{"compound": "reaction NH3* + F* → NH2* + HF* on Rh(111) precovered with 6.0 N per nm²", "system": "slab cell with a surface area of 1.01 nm²", "method": "harmonic transition-state theory on rev-vdW-DF2", "remark": "this method missed its lab check on clean surfaces' barriers; the layer has a lower arrangement that the search missed; a lower minimum lies just before the saddle", "log10 of the forward rate constant in site⁻¹ s⁻¹ at 200 °C and unit coverages": 3.8, "log10 of the forward rate constant in site⁻¹ s⁻¹ at 300 °C and unit coverages": 5.3, "log10 of the forward rate constant in site⁻¹ s⁻¹ at 400 °C and unit coverages": 6.4}
{"compound": "Si(CH3)(OC(CH3)(CHC(CH3)(O)))* → SiOC(CH3)(CHC(CH3)(O))* + CH3* on Cu(111)", "method": "harmonic transition-state theory on RPBE//rev-vdW-DF2", "decadic logarithm of the forward rate coefficient in s⁻¹ at 200 °C": 1.0, "decadic logarithm of the forward rate coefficient in s⁻¹ at 300 °C": 3.2, "decadic logarithm of the forward rate coefficient in s⁻¹ at 400 °C": 4.7, "log₁₀(k_−1/s⁻¹), reverse step, per site with θ = 1 for each reacting adsorbate, T = 300 °C": 11.2}
{"compound": "MoO(OH)Br2* → MoOBr2* + OH* on the Si-terminated (10-11) surface of hexagonal MoSi2", "method": "harmonic transition-state theory on r²SCAN+rVV10//rev-vdW-DF2", "remark": "the same calculation in rev-vdW-DF2 missed its lab check on barriers", "decadic logarithm of the forward rate coefficient in s⁻¹ at 200 °C": 7.2, "decadic logarithm of the forward rate coefficient in s⁻¹ at 300 °C": 8.2, "decadic logarithm of the forward rate coefficient in s⁻¹ at 400 °C": 8.9, "log₁₀(k_−1/s⁻¹), reverse step, per site with θ = 1 for each reacting adsorbate, T = 300 °C": 0.7}
{"compound": "surface dissociation step AlH(CH3)F* + * → AlH(CH3)* + F* on Al/Ir-terminated IrAl(110)", "method": "harmonic transition-state theory on optB88-vdW//rev-vdW-DF2", "remark": "the same calculation in rev-vdW-DF2 missed its lab check on barriers; a bond is so stretched that an adsorbate may be little more than its pieces; the saddle has no imaginary mode on a rigid slab", "decadic logarithm of the forward rate coefficient in s⁻¹ at 200 °C": 1.3, "decadic logarithm of the forward rate coefficient in s⁻¹ at 300 °C": 3.4, "decadic logarithm of the forward rate coefficient in s⁻¹ at 400 °C": 4.9, "log₁₀(k_−1/s⁻¹), reverse step, per site with θ = 1 for each reacting adsorbate, T = 300 °C": 10.6}